Computed values

When MgZn₂S₃ (100) (space group Cmc2₁) (slab thickness = 5.8 Å) is calculated with PBEsol+U, the electron affinity (EA) is 3.48 eV.

When a freestanding sheet of indium(III) chloride is calculated with HSE06, the electron affinity (EA) is 3.78 eV.

We ran r2SCAN on MgCd₂SSe₂ (010) (space group Immm) (slab thickness = 11.0 Å) and found that its electron affinity (EA) is 4.38 eV.

We ran HSE12s on the (10-11) surface of Ca5Pb3 (space group P63/mcm) (10.4 Å film) and found that its electron affinity (EA) is 2.80 eV.

We ran HSEsol on a (001)-oriented surface of stishovite (silica) (space group P4₂/mnm) (slab thickness = 9.4 Å) and found that its electron affinity (EA) is 3.49 eV. In the lab, SiO2 (phase not stated) shows an electron affinity of 0.9 eV.

When ZnSb₂ (001) (space group P2₁/c) (slab thickness = 8.6 Å) is calculated with BEEF-vdW, the electron affinity (EA) is 4.08 eV.

When the (100) surface of InAl5As6 (space group C2) (6.1 Å film) is calculated with HSEsol, the electron affinity (EA) is 4.81 eV.

When Y₂ScIn₃Se₆ (010) (space group C2/m) (slab thickness = 6.0 Å) is calculated with MS1, the electron affinity (EA) is 3.20 eV.

We ran HSEsol on a freestanding sheet of germanium diiodide (space group P6₃mc) (thickness of 4 layers) and found that its electron affinity (EA) is 3.66 eV.

We ran r2SCAN+D3(BJ)-ATM on double perovskite strontium yttrium tantalate (010) (slab thickness = 5.9 Å) and found that its electron affinity (EA) is 1.55 eV.

When RbSb₂Se₄ (110) (space group P1̄) (slab thickness = 10.6 Å) is calculated with r2SCAN, the electron affinity (EA) is 3.18 eV.

We ran r2SCAN on Lu₂MoO₆ (101) (space group I4̄2m) (slab thickness = 11.6 Å) and found that its electron affinity (EA) is 3.18 eV.

When Li₂BrI (010) (space group Cm) (slab thickness = 6.5 Å) is calculated with r2SCAN+D3(BJ)-ATM, the electron affinity (EA) is 1.57 eV.

When thorium disulfide (311) (space group Fm3̄m) (slab thickness = 11.9 Å) is calculated with PBEsol+SOC, the electron affinity (EA) is 3.35 eV.

When NiAlS₂ (110) (space group I4̄2d) (slab thickness = 3.7 Å) is calculated with HSE06, the electron affinity (EA) is 3.32 eV.

We ran PBEsol on In₂GaAlSe₆ (001) (space group C2/c) (slab thickness = 7.9 Å) and found that its electron affinity (EA) is 4.32 eV.

We ran r2SCAN on Cu₂AlBS₄ (100) (space group I4̄) (slab thickness = 7.6 Å) and found that its electron affinity (EA) is 4.23 eV.

We ran r2SCAN on UCrO₄ (001) (space group P2₁/c) (slab thickness = 10.7 Å) (remark: doubtful) and found that its electron affinity (EA) is 3.09 eV.

We ran rSCAN on Tl₂PdHgCl₆ (010) (space group C2/m) (slab thickness = 10.2 Å) and found that its electron affinity (EA) is 4.83 eV.

We ran HSE12s on ZrHgS₂ (112̄0) (space group R3̄m) (slab thickness = 7.2 Å) and found that its electron affinity (EA) is 4.30 eV.

When a (010)-cut slab of BeZnTe₂ (film thickness ca. 8 Å, Miller–Bravais indices {11-20} in the hexagonal parent, S substitution at the outermost Te positions) is calculated with rev-vdW-DF2, the electron affinity (EA) is 3.38 eV.

We ran HSE06 on Pb₂FeBiO₆ (010) (space group C2/m) (slab thickness = 8.5 Å) (remark: not the ground state) and found that its electron affinity (EA) is 4.64 eV.

We ran HISS on BaScAuS₃ (110) (space group Cmcm) (slab thickness = 3.8 Å) and found that its electron affinity (EA) is 2.81 eV.

When a neutral vacant Hf site (Va_Hf) (next to 4 Se and 2 Te) in a sheet of HfSeTe (27-atom simulation cell) is calculated with r2SCAN (remark: doubtful), the electron affinity (EA) is 4.64 eV.